1. thermal ALD of NbSi2 on Si-terminated NbSi2(10-12) from NbCp(CO)4, then Si2Cl6, then H2, doses: 10 Pa for 2 s then 100 Pa for 10 s then 100 Pa for 10 s, with 5 s purges: a mean-field microkinetic model on RPBE//rev-vdW-DF2 (worse than guessing on published processes) (remark: this model missed its lab check; the model has no sink for the precursor's carbon, so any that stays limits growth; saturation is unsure, as dense layers rebuild the surface; no growth of NbSi2; that may be false, as this functional puts deposition too far uphill) net Nb growth per cycle (100 °C) 0.00 atoms/nm², net Si growth per cycle (100 °C) 0.00 atoms/nm², net Nb growth per cycle (200 °C) 0.00 atoms/nm², net Si growth per cycle (200 °C) 0.00 atoms/nm², net Nb growth per cycle (300 °C) 0.00 atoms/nm², net Si growth per cycle (300 °C) 0.00 atoms/nm²